First-principles data

With r²SCAN+D3(BJ)-ATM, we obtain for GaIn3Se4 (No. 160) (-1.5% biaxial strain in the (0001) plane) an energy relative to the unstrained cell of 3.781 meV/atom and a mean in-plane stress, positive in tension of -1.454 GPa. Calculations on InAl2PAs2 (P3m1) (+1% uniaxial strain along [0001]) with PET-MAD-S 1.6 (machine-learned potential) yield an energy relative to the unstrained cell of 0.887 meV/atom and a uniaxial stress, positive in tension of 1.205 GPa. With PBEsol, we obtain for rock salt cadmium monosulfide (No. 225) (-0.5% biaxial strain in the (110) plane) an energy relative to the unstrained cell of 0.568 meV/atom and a mean in-plane stress, positive in tension of -0.708 GPa. With PET-OMat-S (machine-learned potential), we obtain for AlGa3N3Sb (No. 8) (+2.4% biaxial strain in the (001) plane) an energy relative to the unstrained cell of 8.652 meV/atom and a mean in-plane stress, positive in tension of 3.648 GPa. Calculations on Hg2Cd3MgTe6 (No. 156) (+1.2% uniaxial strain along [1-100]) with PBEsol yield an energy relative to the unstrained cell of 0.583 meV/atom and a uniaxial stress, positive in tension of 0.460 GPa. Calculations on wurtzite boron monophosphide (+1.6% uniaxial strain along [11-20]) with vdW-DF3-opt2 yield an energy relative to the unstrained cell of 3.554 meV/atom and a uniaxial stress, positive in tension of 6.053 GPa. Calculations on K2NiF4-type Ca2SiO4 (I4/mmm) (+3% shear strain between [001] and [100]) with MACE-MPA-0 (machine-learned potential) yield an energy relative to the unstrained cell of 3.462 meV/atom and a shear stress of 3.362 GPa. Calculations on stibnite (diantimony trisulfide) (+3% biaxial strain in the (001) plane) with LDA yield an energy relative to the unstrained cell of 8.931 meV/atom and a mean in-plane stress, positive in tension of 2.010 GPa. Calculations on rhombohedral barium metatitanate (+0.75% uniaxial strain along [11-20]) with BEEF-vdW yield an energy relative to the unstrained cell of 0.131 meV/atom and a uniaxial stress, positive in tension of 0.340 GPa. With r²SCAN, we obtain for B20 ruthenium monosilicide (+0.75% biaxial strain in the (001) plane) an energy relative to the unstrained cell of 1.310 meV/atom and a mean in-plane stress, positive in tension of 2.256 GPa. With PBEsol, we obtain for Zn2SrF6 (No. 12) (-1.2% biaxial strain in the (001) plane) an energy relative to the unstrained cell of 1.186 meV/atom and a mean in-plane stress, positive in tension of -1.085 GPa. With CHGNet 0.3.0+D3(BJ) (machine-learned potential), we obtain for Zr4HfS3Se7 (No. 156) (+1% uniaxial strain along [11-20]) an energy relative to the unstrained cell of 0.276 meV/atom and a uniaxial stress, positive in tension of 0.418 GPa.